According to RPBE-D3//r2SCAN+rVV10, InMe3 adsorbed on fluorinated bixbyite In2O3(111), with 10.1 F per nm² (coverage 0.56 per nm², reacted: split into InC2H6 (on F and O) and CH3 (on O), 1 In-C bond opened) (remark: not checked against measurements; electrons probably enter the slab's conduction band, so it's sensitive to the cell and method; one of several forms of this termination; other products may be lower) has an adsorption energy of the reacted state relative to the gas-phase molecule (negative if exothermic) of -2.24 eV.